α-cristobalite SiO2(101) with 4.9 single silanols per nm², band of the O-H stretch of OH bonded to Hf and Si (one mode per cell) at the reacting site after the step Hf-O-H* + SiH(NMe2)3 → Hf-O-SiH(NMe2)2* + HNMe2 (earlier: HfCl4 binds at O-H and loses Cl as HCl, then H2O replaces the grafted group's Cl with OH, releasing HCl (three times)), 1.6 nm² cell | r2SCAN+rVV10 (remark: the product may have lower forms) | mean length of the stretching bonds 0.969 Å | Cartesian force constant between the bond's two atoms (along the bond) 46.2 eV/Å²
NH2/NH-terminated β-Si3N4(0001) (6.0 NH2 nm⁻², 6.0 NH nm⁻²), band of the N-H stretch of weakly hydrogen-bonded NH bonded to Hf and Si (one mode per cell) at the reacting site before the step N-Hf(NH2)(NEtMe)2* + NH3 → N-Hf(NH2)2(NEtMe)* + HNEtMe (earlier: Hf(NEtMe)4 binds at N-H and loses NEtMe as HNEtMe, then NH3 replaces the grafted group's NEtMe with NH2, releasing HNEtMe), cell covering 1.5 square nanometres | rev-vdW-DF2 | mean length of the stretching bonds 1.024 Å
otherwise H-terminated Si(111), band of the symmetric Si-H stretch of SiH2 bonded to two Si (one mode per cell) at the reacting site after the step Si2H6(g) → Si2H5* + H* (at two neighbouring top atoms (bare Si and bare Si)), cell covering 1.2 square nanometres | r2SCAN+rVV10 (remark: the product may have lower forms) | mean length of the stretching bonds 1.491 Å | Cartesian force constant between the bond's two atoms (along the bond) 16.1 eV/Å²
hydroxylated (-111)-oriented monoclinic HfO2 surface with 2.3 × 10¹⁴ terminal and 2.3 × 10¹⁴ bridging OH per cm², band of the O-H stretch of hydrogen-bonded OH bonded to two Hf (the higher in wavenumber of 2 such; one mode per cell) at the reacting site after the step O-H* + Si2Cl6 → O-Si(SiCl3)Cl2* + HCl (SiCl3 = trichlorosilyl), cell covering 1.3 square nanometres | r2SCAN+rVV10 (remark: the product may have lower forms) | mean length of the stretching bonds 0.979 Å | Cartesian force constant between the bond's two atoms (along the bond) 41.6 eV/Å² | hydrogen-bond length from H to O 1.93 Å